First-principles data

AlAsO4 (aluminum arsenate) in F-43m, cubic; r2SCAN+D3(BJ)-ATM; frequency of the lowest Γ-point optical mode (negative values denote imaginary frequencies): -117.8 cm^-1; average ε∞: 2.029; zero-frequency electronic refractive index (directional average): 1.424; refractive index difference ne − no: 0.000 [measured: AlAsO4 (trigonal, P3121): refractive index = 1.596 (at 589.6 nm)]
L12 Fe3Ga, +3% shear strain between [001] and [110]; GGA-PBEsol; frequency of the lowest Γ-point optical mode (negative values denote imaginary frequencies): 191.8 cm^-1
Cs2AgPbF6 in Fm-3m; r²SCAN; frequency of the lowest Γ-point optical mode (negative values denote imaginary frequencies): 61.66 cm^-1
Ti3Co in P63/mmc, hexagonal; GGA-PBEsol; frequency of the lowest Γ-point optical mode (negative values denote imaginary frequencies): -158.4 cm^-1
AcCuTeO6 in P312, trigonal; HSE; frequency of the lowest Γ-point optical mode (negative values denote imaginary frequencies): 100.6 cm^-1
AcBr2I in Cmcm; GGA-PBEsol; frequency of the lowest Γ-point optical mode (negative values denote imaginary frequencies): 41.00 cm^-1; average ε∞: 4.930; zero-frequency electronic refractive index (directional average): 2.220
Na2PbHgCl6 in R3, +1.5% uniaxial strain along [1-100]; r²SCAN; frequency of the lowest Γ-point optical mode (negative values denote imaginary frequencies): 51.19 cm^-1; average ε∞: 3.508; zero-frequency electronic refractive index (directional average): 1.873
CsRbK2I4 in P2/m, monoclinic, at 2 GPa; r²SCAN; frequency of the lowest Γ-point optical mode (negative values denote imaginary frequencies): 19.02 cm^-1; average ε∞: 2.896; zero-frequency electronic refractive index (directional average): 1.702
As2Se3 in P-3m1, at 1 GPa; r2SCAN+D3(BJ); frequency of the lowest Γ-point optical mode (negative values denote imaginary frequencies): 64.80 cm^-1
BeZn3S3Se in R3m, rhombohedral; PET-OMat-S+D3(BJ) (machine-learned potential); frequency of the lowest Γ-point optical mode (negative values denote imaginary frequencies): 82.04 cm^-1; average lattice thermal conductivity at 300 K: 17.38 W/m-K; lattice thermal conductivity perpendicular to the c axis at 300 K: 16.78 W/m-K; lattice thermal conductivity in the c direction at 300 K: 18.58 W/m-K; average lattice thermal conductivity of the isotopically pure crystal at 300 K: 18.39 W/m-K
ZnHgSeTe in P3m1, trigonal, +3% biaxial strain in the (001) plane, other dimensions held; PET-OMAD-S (machine-learned potential); frequency of the lowest Γ-point optical mode (negative values denote imaginary frequencies): 22.03 cm^-1
Zr2Ti3VO2 in Imm2, orthorhombic, -3.6% uniaxial strain along [010], other dimensions held; PET-MAD-S 1.6 (machine-learned potential); frequency of the lowest Γ-point optical mode (negative values denote imaginary frequencies): 125.6 cm^-1
GaSnIO6 in P312, trigonal; r²SCAN; frequency of the lowest Γ-point optical mode (negative values denote imaginary frequencies): 51.93 cm^-1; average ε∞: 5.031; zero-frequency electronic refractive index (directional average): 2.243
InGa3PSb3 in P3m1, trigonal; HSE; frequency of the lowest Γ-point optical mode (negative values denote imaginary frequencies): 33.97 cm^-1
Mg3Cu3S4Te2 in P3m1, trigonal, at 4 GPa; GGA-PBEsol; frequency of the lowest Γ-point optical mode (negative values denote imaginary frequencies): -25.76 cm^-1
AuRhCu2 in P4/mmm; HISS (remark: doubtful: it relaxed to a cell whose proportions differ from the given one's by over 8%); frequency of the lowest Γ-point optical mode (negative values denote imaginary frequencies): 48.66 cm^-1
Co5Pd in P-3m1, trigonal, at 10 GPa; r²SCAN; frequency of the lowest Γ-point optical mode (negative values denote imaginary frequencies): 72.90 cm^-1
CdHgSeTe in R3m, rhombohedral, +3% biaxial strain in the (0001) plane, other dimensions held; SevenNet-l3i5+D3(BJ) (machine-learned potential); frequency of the lowest Γ-point optical mode (negative values denote imaginary frequencies): 20.79 cm^-1
La2Ga2TeSe3 in Pm, monoclinic; r²SCAN; frequency of the lowest Γ-point optical mode (negative values denote imaginary frequencies): 69.91 cm^-1
Si2Te in Cmcm, orthorhombic; DFT-LDA; frequency of the lowest Γ-point optical mode (negative values denote imaginary frequencies): 37.88 cm^-1
HfTiSi4C6 in Cm, monoclinic; r²SCAN; frequency of the lowest Γ-point optical mode (negative values denote imaginary frequencies): 142.3 cm^-1
CsBa2O6At in R-3, rhombohedral, on the lattice of RbBa2O6At; HISS; frequency of the lowest Γ-point optical mode (negative values denote imaginary frequencies): 74.93 cm^-1
SrZrF6 (strontium hexafluorozirconate) in Cmme, orthorhombic, on the lattice of BaZrF6; GGA-PBEsol; frequency of the lowest Γ-point optical mode (negative values denote imaginary frequencies): 67.50 cm^-1; average ε∞: 2.472; zero-frequency electronic refractive index (directional average): 1.572
FeAlH6 in R-3, rhombohedral; GGA-PBEsol; frequency of the lowest Γ-point optical mode (negative values denote imaginary frequencies): -175.2 cm^-1